Within GFN1-xTB (tight binding), CoNiSi₄ (P4/mmm) (biaxial ε∥ = -1%, (001) plane) is found to have a ΔE vs. the undeformed cell of 1.067 meV/atom and an average in-plane stress (tensile positive) of -1.118 GPa.

Within PET-MAD-S 1.6 (machine-learned potential), Na₆Cl₅I (Cmmm) (biaxial ε∥ = +1.5%, (001) plane) is found to have a ΔE vs. the undeformed cell of 1.913 meV/atom and an average in-plane stress (tensile positive) of 0.805 GPa.

HfO₂ (P4₂/nmc) (biaxial ε∥ = +4.5%, (001) plane) was studied in rev-vdW-DF2, where its ΔE vs. the undeformed cell equals 77.78 meV/atom and its average in-plane stress (tensile positive) equals 23.49 GPa.

Sc2Ti2O7 (C2/m) (+1.5% biaxial strain in the (010) plane) was studied in PET-OMat-S (machine-learned potential), where its ΔE vs. the undeformed cell equals 3.918 meV/atom and its average in-plane stress (tensile positive) equals 3.061 GPa.

Tl₄PbTe₃ (I4/mcm) ((001) biaxial strain, ε∥ = +2.25%, ε⊥ = 0) was studied in PET-MAD-S 1.6 (machine-learned potential), where its ΔE vs. the undeformed cell equals 6.735 meV/atom and its average in-plane stress (tensile positive) equals 1.355 GPa.

Within PET-OMAD-S (machine-learned potential), LaNbO₄ (I4₁/a) ((001) biaxial strain, ε∥ = +2%, ε⊥ = 0) is found to have a ΔE vs. the undeformed cell of 9.520 meV/atom and an average in-plane stress (tensile positive) of 4.300 GPa.

Within MACE-MPA-0 (machine-learned potential), a freestanding sheet of MoO₃ (uniaxially strained in-plane by -0.5%, normal to a shortest lattice vector) is found to have a ΔE vs. the undeformed cell of 0.080 meV/atom and a 2D uniaxial stress σ (positive in tension) of -0.292 N/m.

Within PET-OMat-S (machine-learned potential), ordered Hf₀.₂₅Zr₀.₅Ti₀.₂₅O₂ (C222) (under +1.5% shear between [010] and [100]) is found to have a ΔE vs. the undeformed cell of 0.319 meV/atom and a shear stress σs of 0.460 GPa.

Within DFT (PBEsol), wurtzite CuH ((101̄0) biaxial strain, ε∥ = +2%, ε⊥ = 0) is found to have a ΔE vs. the undeformed cell of 4.484 meV/atom and an average in-plane stress (tensile positive) of 4.974 GPa.

Ba₂TiSnO₆ (P4/mmm) ((100) biaxial strain, ε∥ = +1.6%, ε⊥ = 0) was studied in DFT (PBEsol), where its ΔE vs. the undeformed cell equals 7.478 meV/atom and its average in-plane stress (tensile positive) equals 5.694 GPa.

Within SevenNet-l3i5 (machine-learned potential), ordered In₀.₅Al₀.₅P₀.₅Sb₀.₅ (P3m1) (biaxial ε∥ = -0.8%, (101̄0) plane) is found to have a ΔE vs. the undeformed cell of 0.936 meV/atom and an average in-plane stress (tensile positive) of -0.676 GPa.

Within GFN1-xTB (tight binding), tsumoite (BiTe) (under +3% shear between [0001] and [11̄00]) is found to have a ΔE vs. the undeformed cell of 5.556 meV/atom and a shear stress σs of 1.866 GPa.

monoclinic Ag₂CO₃ ((100) biaxial strain, ε∥ = +4.5%, ε⊥ = 0) was studied in vdW-DF-C09, where its ΔE vs. the undeformed cell equals 32.26 meV/atom and its average in-plane stress (tensile positive) equals 8.156 GPa.

CdSnO3 (Cm) (+2% biaxial strain in the (100) plane, other dimensions held) was studied in MACE-MPA-0 (machine-learned potential), where its ΔE vs. the undeformed cell equals 11.19 meV/atom and its average in-plane stress (tensile positive) equals 6.451 GPa.

Within rigid-ion Morse (force field), BaSrTi2O6 (I4mm) (-2% biaxial strain in the (100) plane) (remark: doubtful) is found to have a ΔE vs. the undeformed cell of 11.42 meV/atom and an average in-plane stress (tensile positive) of -7.552 GPa.

Within r2SCAN+D4, MgZnCl4 (C2/m) (+0.8% biaxial strain in the (100) plane) (remark: doubtful: it includes the strain energy of another functional's geometry) is found to have a ΔE vs. the undeformed cell of 1.063 meV/atom.